Simulation summary

crystal	functional	areal energy density of the interface [J m⁻²]
ZnSe(001)–Ag interface	DFT-r2SCAN	0.756
GaP(001)–TiN interface	DFT-r2SCAN	1.89
SiGe(110)–La interface	DFT-r2SCAN	-2.75
GaP(110)–IrGe interface	DFT-r2SCAN	0.796
ZnSe(110)–Al interface	DFT-r2SCAN	0.355
Ag on InAs(001)	DFT-r2SCAN	0.715
BeTe(110)–Er3Si5 interface	DFT-r2SCAN	-0.0198
ZnSe(001)–Ti5Ge3 interface	DFT-r2SCAN	0.360
Ge(111)–SrGe interface	DFT-r2SCAN	0.344
ZnS(110)–Cu interface	DFT-r2SCAN	1.20
SiGe(001)–Pb interface	DFT-r2SCAN	0.687
Si(111)–Ni2Si interface	DFT-r2SCAN	0.511
Si(001)–Ti5Ge3 interface	DFT-r2SCAN	0.594
BeTe(001)–TaSi2 interface	DFT-r2SCAN	1.69
Na on SiGe(001)	DFT-r2SCAN	-0.0790
BeTe(001)–Tb interface	DFT-r2SCAN	-1.64